Computed values

Formula & Space group & Case & Method & D(E) averaged from about 0.4 eV below to about 0.4 eV above E$_F$ [states/eV per atom] \\
\hline
Pt1 Si2 Ti1 & #31 & Ge$_{\mathrm{Si}}$ (next to 4 Pt, 3 Si and 3 Ti), substitution level 1/16 & HSE12s & 0.343 \\
Te3 Zr1 & #11 & - & vdW-DF3-opt1 & 0.338 \\
Pt4Pd3Al & I4/mmm & neutral Pd vacancy (next to 4 Al and 8 Pt), 32-atom cell & DFT-PBEsol & 1.000 \\
Ca1 Ge2 Mg1 Rh2 & #12 & - & DFT (r2SCAN) & 0.446 \\